First-principles data

| crystal | symmetry | system | method | remark | result |
|---|---|---|---|---|---|
| gas-phase ion-pair formation e⁻ + ZnEt(SH) → Zn(SH)⁻ + C2H5⁺ + e⁻ | - | - | B2GP-PLYP-D3(BJ)//ωB97X-D3(BJ) | not checked against measurements | thermochemical threshold energy at 0 K 9.20 eV |
| amorphous InGaZnO4 with 6.9 OH per nm² | - | reaction O-H* + Ru(EtCp)2 → O-Ru(EtCp)* + EtCpH (Ru(EtCp)2 = bis(ethylcyclopentadienyl)ruthenium), 1.16 nm² cell, gas at 10 Pa | transition-state theory on optB88-vdW//r²SCAN+rVV10 | not checked against measurements; one patch of a glass that a learned potential made; the slab has a lower form | Arrhenius activation energy of desorption of the gaseous product (250 °C) 1.65 eV; log10 of the rate constant of desorption of the gaseous product in s⁻¹ (250 °C) 3.5 |
| monoclinic HfO2 | P21/c | interstitial Ni, charge 0, atom: Hf with 7 O at 2.05 to 2.32 Å and 1 Ni at 2.59 Å, 2.6 Å from the defect | PBEsol ΔSCF on r²SCAN geometries | such values missed their lab check, which had only other elements; the frozen core may make Hf's shifts 10 to 20% too large | core-level Hf 4f binding-energy shift (relative to the perfect crystal) -0.41 eV |
| reactant complex of the gas-phase reaction Si(CH3)3(N(CH3)2) + Si(OH)(OSiH3)3 → Si(CH3)3(OSi(OSiH3)3) + HN(CH3)2 | - | singlet; second reactant: a molecular model of a lone silanol; surface modeled: silica | ωB97X-D3(BJ) | - | H-N distance (bond that the reaction forms) 1.73 Å; H-N Mayer bond order (bond that the reaction forms) 0.12 |
| fcc Cu(001) capped by fcc Rh(001) | - | bottom-to-top order, 10:9 surface-cell match, maximum strain 0.4%, 18° twist between close-packed rows of successive crystals | DFT-r2SCAN | this method missed its lab check; an idealized interface; it has moments that may be an artifact | work of adhesion (between the lower Cu and the upper Rh) 3.38 J/m² |
| amorphous WO3, OH coverage 4.1 nm⁻² (native WOx model) | - | reaction [C2H3O2]* + HfCl4 → Cl* + [C2H3O2]HfCl3 at a full inhibitor layer of acetic acid (bound by AcOH + OH* → C2H3O2* + H2O; 3.4 per nm²), 1.46 nm² supercell | rev-vdW-DF2//r²SCAN+rVV10 | not checked against measurements; one patch of a glass that a learned potential made | reaction energy (from the separated reactants to the adsorbed products) -0.69 eV; reaction energy (from the separated reactants to the separated products) -0.04 eV |
| β-Si3N4(0001) with mixed OH/NH termination (6.0 and 6.0 groups per nm², respectively) | - | reaction O-H* + MoO2Cl2 → O-MoO2Cl* + HCl at a full inhibitor layer of bis(dimethylamino)dimethylsilane (bound by SiMe2(NMe2)2 + H* → SiC4H12N* + C2H7N; 2.0 per nm²), 1.50 nm² supercell | rev-vdW-DF2//r²SCAN+rVV10 | not checked against measurements; an unconfirmed saddle; the slab has a lower form | transition-state energy (relative to the separated reactants) 1.26 eV; activation barrier (from the adsorbed state) 1.79 eV |
| amorphous In-Zn-O with In:Zn = 1:1 | - | O atom (of a hydroxyl; neighbours In at 2.09 Å (which has 5 O), Zn at 2.21 Å (5 O), In at 2.24 Å (6 O); H at 1.005 Å; 1.0 Å from the defect) at interstitial H (charge +1; as a hydroxyl; nearest metals In at 2.5 Å, In at 2.7 Å, In at 2.7 Å, Zn at 2.8 Å and Zn at 2.9 Å) | DFT-r2SCAN | not checked against measurements; a learned potential made the glass; includes a lasting rearrangement of the glass; without the cell's charged background, about 0.2 eV higher per unit of positive charge; with the core hole its sign may differ | initial-state O 1s binding-energy shift (relative to its element's mean in the defect-free film) 0.81 eV; initial-state O 1s binding-energy shift (relative to the same atom without the defect) 1.16 eV |
| the aqueous cleavage of the B-F bond of [B(OH)F2-F]⁻ by water (helped by HF) | - | 3 further explicit waters, etchant at 1 mol/L, dissociative path | PBE0-D3(BJ)/SMD//B3LYP-D4 | this method missed its lab check; rough, as its top isn't a saddle | Gibbs energy barrier at 25 °C (largest rise from the reactants or any minimum reached first) 81.5 kJ/mol; log10 of the Eyring rate per bond in s⁻¹ (25 °C, 1 mol/L of etchant) -1.5 |
| zinc-blende ZnSe | F-43m | interstitial Si | DFT-HSE06 | - | distance from the Si atom to its nearest neighbour, Zn (charge +2) 2.65 Å; distance from the Si atom to its nearest neighbour, Se (charge +1) 2.37 Å; distance from the Si atom to its nearest neighbour, Se (charge 0) 2.18 Å |
| surface reaction SiFCH3_ads → CH3_ads + SiF_ads on NbSi2(10-12), Si termination | - | - | harmonic transition-state theory on RPBE//rev-vdW-DF2 | - | log10 of the forward rate constant in s⁻¹ (200 °C) 0.4; log10 of the forward rate constant in s⁻¹ (300 °C) 2.4; log10 of the forward rate constant in s⁻¹ (400 °C) 3.8; log10 of the backward rate constant in s⁻¹ (300 °C, per site at unit coverages) 0.0 |
| surface reaction CH3CH(CH3)NCHCHO(ads) + O(ads) → CH3CH(CH3)NCHCO(ads) + OH(ads) on Ni(111) | - | - | RPBE//rev-vdW-DF2 | - | activation barrier from the separately adsorbed reactants 1.22 eV |
| diamond cubic Si | Fd-3m | Cu on Si's site, in its lowest form at each charge | DFT-HSE06 | the spin is unsure | lowest principal value of the elastic dipole (positive if it expands the crystal) (charge 0) -10.5 eV; middle principal value of the elastic dipole (positive if it expands the crystal) (charge 0) -0.9 eV; highest principal value of the elastic dipole (positive if it expands the crystal) (charge 0) 5.7 eV |
| the reaction Si2H6* → 2 SiH3* on Co/Si-terminated CoSi2(110) | - | - | rev-vdW-DF2 | this method missed its lab check; it probably has a faster way to split; no saddle was found on the path; a reactant or product has no intact minimum | energy of the proposed path's top relative to the gas-phase reactant -0.28 eV |
| AlN(10-10) with one NH2 on each top Al and one H on each top N, with adsorbed AlCl3 | - | 1.08 intact molecules per nm² | RPBE-D3//r²SCAN+rVV10 | not checked against measurements | adsorption energy (against half a free Al2Cl6 molecule) -1.62 eV |
| amorphous In-Ga-O with In:Ga = 3:1 | - | In atom (bonded to 5 O at 2.04 to 2.35 Å), melt-quench model no. 3, without defects | LAK on r²SCAN geometries | such values missed their lab check, which had only other elements; a learned potential made the glass; the sign means little, as η is near 1 | quadrupole coupling C_Q of ¹¹⁵In -260 MHz |